DFT results

Within DFT-PBEsol, cubic TiCo₄Ga (F-43m) (remark: without LO-TO splitting) is found to have a highest zone-center phonon frequency of 417 cm-1. monoclinic BaHfAs₂O₈ (C2/m) (at a pressure of 4 GPa) was studied in DFT (LDA), where its calculated band gap equals 4.03 eV. triclinic Sr₂Al₂Si₂PN₅ (P1) was studied in DFT-PBEsol, where its formation energy equals -1.14 eV/atom. Within revTPSS, tetragonal Mg₄PdGa (I422) (remark: doubtful: it includes the strain energy of another functional's geometry) is found to have a formation energy of -0.34 eV/atom. cubic V₂MoFe (F-43m) was studied in WC, where its density of states within about 0.2 eV of the Fermi level equals 0.966 states/eV per atom, its mean Fermi velocity equals 2.583 10⁵ m/s, its spin polarisation near the Fermi level equals 38.08 % and its largest spin moment on one atom equals 0.947 μB. trigonal GaAlBP₃ (P3m1) was studied in GW (G0W0@HSE06), where its calculated band gap equals 1.95 eV. Within DFT-PBEsol, cubic NbRu₂Al (Fm-3m) (+0.5% uniaxial deformation along [111]) is found to have a lowest optical phonon at the zone centre (negative if imaginary) of 199.3 cm⁻¹. Within hybrid DFT (HSE06), LaCu2In3 (P6/mmm) (remark: without LO-TO splitting) is found to have a highest zone-center phonon frequency of 213 cm-1. Within SCAN+rVV10, TiPtCu (P-6m2) is found to have a formation energy of -0.67 eV/atom. tetragonal ordered Hg₀.₆Zn₀.₄Te (I-4m2) was studied in PET-OMat-S (machine-learned potential), where its lowest optical phonon at the zone centre (negative if imaginary) equals 21.10 cm⁻¹. tetragonal LiSr₂AsO (P4/mmm) was studied in HSE12s, where its calculated smallest direct gap equals 0.509 eV and its hole mass (harmonic mean over directions) equals 0.201 m_e. orthorhombic Hg₃S₂Se (Cmc2₁) was studied in PET-OMat-S+D3(BJ) (machine-learned potential), where its volume equals 27.1 Å³/atom. Within HISS, orthorhombic Ti₄C₃O (Cmmm) is found to have a volume of 9.8 Å³/atom. monoclinic FrNa₂I₂Br (Cm) was studied in r²SCAN0, where its calculated band gap equals 5.11 eV. Within r²SCAN+D3(BJ), monoclinic Zr₃S₃Se₂Te (Cm) ((001)-plane biaxial strain: +0.75%) is found to have a volume of 25.7 Å³/atom. monoclinic Mn₅Mo (C2/m) was studied in DFT (r2SCAN) (remark: doubtful; without LO-TO splitting), where its highest zone-center phonon frequency equals 266 cm-1. Within DFT-PBEsol, Mg6Ti2NbPb3 (C2/m) is found to have a density of states within about 0.4 eV of the Fermi level of 0.710 states/eV per atom. D019 WCo₃ (-2% uniaxial deformation along [0001]) was studied in EAM (force field), where its lowest optical phonon at the zone centre (negative if imaginary) equals -93.87 cm⁻¹. tetragonal Co₅NiAl₂ (I4/mmm) was studied in DFT-PBEsol, where its Poisson's ratio (Hill average) equals 0.365, its longitudinal speed of sound in a polycrystal equals 6.100 km/s, its transverse speed of sound in a polycrystal equals 2.813 km/s and its elastic Debye temperature equals 424.5 K. Within PET-OMat-S (machine-learned potential), zinc-blende GaSb (F-43m) (+1.6% biaxial strain in the (111) plane) is found to have a volume of 30.8 Å³/atom. Within DFT-PBEsol, tetragonal PdCu₄ (I4/m) is found to have a density of states within about 0.2 eV of the Fermi level of 0.325 states/eV per atom, a shear modulus (Hill average) of 53.71 GPa, a Young's modulus (Hill average) of 146.2 GPa, an elastic constant C11 of 234.8 GPa, an elastic constant C12 of 135.9 GPa and an elastic constant C13 of 156.7 GPa. pyrite-type zinc diselenide was studied in DFT (r2SCAN), where its mean lattice thermal conductivity at 300 K equals 1.553 W/(m K) and its mean lattice thermal conductivity at 300 K with a single isotope of each element equals 1.559 W/(m K). Within BEEF-vdW, rhombohedral ordered In₀.₈Al₀.₂N (R3m) is found to have a formation energy of -0.09 eV/atom. Within HSEsol, rhombohedral ordered Mg₀.₅Cd₀.₅O (R-3m) is found to have a calculated smallest direct gap of 3.317 eV. Within DFT (r2SCAN), trigonal Mg₂Y₃Al (P-3m1) (constrained to the Mg₂Y₃In lattice) is found to have a mean distance to the nearest neighbour of 3.249 Å and a mean distance from the Al site to its 8 nearest neighbours of 3.259 Å. Within DFT (r2SCAN), tetragonal Pd₄Mg₃Al (I4/mmm) is found to have a resistivity from phonons at 300 K (in the basal plane) of 5.940 μΩ cm, a resistivity from phonons at 300 K (along c) of 5.507 μΩ cm, an electron-phonon coupling constant λ of 0.277 and an electrons' mean free path at 300 K of 18.25 nm. AlB2-type zirconium boride (shear strain of +4.5% between the [0001] and [1-100] directions) was studied in DFT (r2SCAN), where its density of states within about 0.2 eV of the Fermi level equals 0.103 states/eV per atom, its Drude plasma energy (mean over directions) equals 4.531 eV, its resistivity times mean free path, ρλ (mean over directions) equals 22.85 10⁻¹⁶ Ω m², its energy relative to the unstrained cell equals 16.62 meV/atom and its shear stress equals 11.53 GPa. Within vdW-DF3-opt1, SrPdAgGe2 (F222) is found to have a volume of 20.2 Å³/atom. tetragonal ordered Mg₀.₂Cd₀.₈Te (I-4m2) ((001)-plane biaxial strain: -2%) was studied in DFT-PBEsol (remark: without LO-TO splitting), where its highest zone-center phonon frequency equals 277 cm-1. trigonal ZrSn₂Se₄Te₂ (P3m1) was studied in HSE06+D3(BJ), where its volume equals 25.9 Å³/atom. Al5As4Sb (Imm2) was studied in DFT (r2SCAN), where its density equals 3.835 g/cm³, its mean distance to the nearest neighbour equals 2.478 Å, its lattice constant a equals 4.086 Å, its lattice constant c equals 5.768 Å and its mean distance from the Al site to its 4 nearest neighbours equals 2.503 Å. 1T-niobium(IV) selenide (P-3m1) (shear strain of +5.4% between the [11-20] and [0001] directions) was studied in rVV10, where its mean distance to the nearest neighbour equals 2.634 Å, its shortest distance from Se to its first shell of neighbours equals 2.634 Å and its longest distance from Se to its first shell of neighbours equals 2.644 Å.